Calculated properties

With DFT (r2SCAN), we obtain for Mg6ZnS2Se5 (R3m) a crystal density of 3.217 g/cm³, an avg. NN distance rNN of 2.495 Å, a unit-cell edge length a of 4.116 Å, a lattice parameter c of 70.75 Å and a mean distance d_avg of the 4 nearest atoms from the Mg site of 2.529 Å.

Calculations on RbIr2As2 (I4/mmm) with DFT (r2SCAN) yield a crystal density of 9.048 g/cm³, an avg. NN distance rNN of 2.665 Å, a unit-cell edge length a of 4.026 Å, a lattice parameter c of 14.03 Å and a mean distance d_avg of the 16 nearest atoms from the Rb site of 3.794 Å.

Calculations on Zr2Al3Ge (Pmm2) with DFT (r2SCAN) yield a crystal density of 5.143 g/cm³, an avg. NN distance rNN of 2.610 Å, a unit-cell edge length a of 3.499 Å, a b lattice parameter of 4.250 Å, a lattice parameter c of 7.295 Å and a mean distance d_avg of the 3 nearest atoms from the Al site of 2.445 Å.

Calculations on titanium diselenide (TiSe2) (R3m) with r²SCAN+D3(BJ) yield a crystal density of 5.174 g/cm³, an avg. NN distance rNN of 2.565 Å, a unit-cell edge length a of 3.480 Å, a lattice parameter c of 18.89 Å and a mean distance d_avg of the 6 nearest atoms from the Ti site of 2.566 Å. In experiments on TiSe2 (hexagonal, P-3m1), the density is 5.26 g/cm³.

With DFT (r2SCAN), we obtain for NbMo (Cmmm) a crystal density of 9.406 g/cm³, an avg. NN distance rNN of 2.770 Å, a unit-cell edge length a of 3.222 Å, a b lattice parameter of 4.593 Å, a lattice parameter c of 4.506 Å and a mean distance d_avg of the 8 nearest atoms from the Nb site of 2.787 Å.

With DFT-PBEsol, we obtain for ordered Cs0.25Rb0.75PbI3 (Pm) a crystal density of 5.373 g/cm³, an avg. NN distance rNN of 3.279 Å, a unit-cell edge length a of 10.33 Å, a b lattice parameter of 4.733 Å, a lattice parameter c of 17.32 Å and a conventional-cell β of 90.01 degrees.

Calculations on Sb8Te11S (Pm) with r²SCAN+D3(BJ) yield a crystal density of 6.048 g/cm³, an avg. NN distance rNN of 2.826 Å, a unit-cell edge length a of 12.06 Å, a b lattice parameter of 4.211 Å, a lattice parameter c of 13.03 Å and a conventional-cell β of 90.67 degrees.

With DFT-PBEsol, we obtain for ordered IrSn0.5Ge0.5Te4 (P-1) a crystal density of 8.438 g/cm³, an avg. NN distance rNN of 2.690 Å, a unit-cell edge length a of 6.754 Å, a b lattice parameter of 6.900 Å, a lattice parameter c of 8.114 Å and an average distance between Sn and its 6 nearest neighbours of 2.917 Å.